DFT results

Li₄BaPd₂ (space group P4₂/mnm), (701) surface; r2SCAN; E_vac − EF: 2.57 eV
Y₁₂Cu₅Bi (space group Immm); r²SCAN, with independent particles; optical constant k of the film at 193 nm: 1.45; film n at 193 nm: 1.16; thickness needed to block 193 nm light to OD 3: 77 nm
CaAu₂Al (space group Pnma); r²SCAN, from the Fermi surface; average Drude plasma frequency: 3.88 eV
BaPd4Sn2 (space group I4/mcm), (100) surface; r2SCAN; surface energy γ: 0.84 J/m^2
CuIn3Sb2Te2 (space group P-4m2); Boltzmann equation in r²SCAN+rVV10; wave-like tunneling fraction of the lattice thermal conductivity at 300 K from r2SCAN with van der Waals corrections: 1.07 %; κL,max/κL,min at 300 K (r2SCAN, BTE): 1.29; smallest eigenvalue of the κL tensor at 300 K (r2SCAN-BTE): 5.83 W/(m·K); average frequency-normalised phonon broadening at 300 K from r2SCAN including dispersion interactions: 1.4 %; κl,avg (300 K, phonon BTE, r2SCAN): 6.97 W/(m·K)
ordered Hg₀.₇₅Cd₀.₂₅Te (space group P4̄3m), temperature: 300; Boltzmann equation in the hybrid HSE06 (remark: k-mesh untested); direction-averaged lattice thermal conductivity κ_lat at 300 K from the HSE06 phonon BTE: 1.11 W/(m·K); phonon thermal conductivity κph in the direction where it is lowest, from the Boltzmann equation with HSE06 at 300 K: 1.11 W/(m·K); max-to-min anisotropy ratio of the phonon thermal conductivity at 300 K from HSE06 BTE calculations: 1.00
La₆Ir₂Pt (space group P3̄1m); r2SCAN; total magnetic moment per atom: 0.00 μB/atom
Li₂Sm₂Si₃ (space group Cmcm), (021) surface; r2SCAN; surface energy γ: 1.24 J/m^2
triclinic cobalt metavanadate; HSE06, on the structure from r²SCAN+U, of the electrons alone, at long wavelengths; refractive index n: 2.262; double refraction: 0.184
Ti₂AlB₂ (space group P6̄m2); r2SCAN; calculated VBM–CBM gap: 0.00 eV
MnFeGa (space group Pnma), (001) surface; r2SCAN; surface energy γ: 1.67 J/m^2
LiPt3Be2 (space group P4/mmm), spin-orbit: if heavy; the bands' velocities (r²SCAN, with PBEsol's spin-orbit correction); plasma frequency ωp (r²SCAN, with any spin-orbit correction): 6.09 eV
SbSiTe₃ (space group R3̄); HSE06 with spin-orbit coupling where it matters, at 300 K; conduction-band DOS effective mass from HSE06: 0.17 m₀
barium magnesium tungstate (space group Fm3̄m); a learned potential, harmonic, on a structure that the potential relaxed and DFT didn't; minimum optical mode frequency at Γ from a machine-learning force field (MLFF, imaginary modes negative): 127 cm⁻¹; ML-potential frequency of the top Gamma-point phonon excluding the LO shift: 823 cm⁻¹; MLIP-predicted frequency of the softest cell-doubling mode (negative for an unstable mode): 82 cm⁻¹; wavenumber of the largest imaginary mode from a machine-learned force field (written as negative, 0 if absent): 0 cm⁻¹; phonon ω_max (MLIP): 823 cm⁻¹; MLIP-predicted mean phonon wavenumber: 329 cm⁻¹; vs measured: highest zone-centre phonon = 817 cm⁻¹ (ordered perovskite, nu1 mode of WO6 octahedron, Raman)
Li₁₂ZnNb₁₄O₄₂ (space group P1); r2SCAN; electronic contribution to the dielectric constant from r2SCAN: 4.95
Ca₇In₃N₂ (space group Cmmm); r2SCAN; formation energy from the elements: -0.79 eV/atom